Simulation summary

BNO4 (Cc)
functional: r²SCAN+rVV10
bulk modulus B: 25 GPa

Lu2MgZrN4 (I4/mmm)
functional: DFT (r2SCAN)
bulk modulus B: 191 GPa

zincite (ZnO)
functional: DFT (r2SCAN)
bulk modulus B: 150 GPa
observed: bulk modulus 139 GPa (wurtzite)

Nb2CuAl3 (P63/mmc)
functional: DFT (r2SCAN)
bulk modulus B: 163 GPa

Ru3B4 (Immm)
functional: DFT (r2SCAN)
bulk modulus B: 316 GPa

Ca8La4Ni3Ti6N18 (C2/m)
functional: DFT (r2SCAN)
bulk modulus B: 127 GPa

ReSi18N30H11 (P1)
functional: DFT (r2SCAN)
bulk modulus B: 100 GPa

La4BiO4I (Cmmm)
functional: DFT (r2SCAN)
bulk modulus B: 65 GPa

Hf2Ni9Sn (P4/mmm)
functional: DFT-PBEsol
bulk modulus B: 198 GPa

HfTiReAu (P4/nmm)
functional: DFT (r2SCAN)
bulk modulus B: 184 GPa

Nb4Mn6AuGa (P-3m1)
functional: DFT (r2SCAN)
bulk modulus B: 127 GPa

Sr3InRuO6 (R-3c)
functional: DFT (r2SCAN)
bulk modulus B: 117 GPa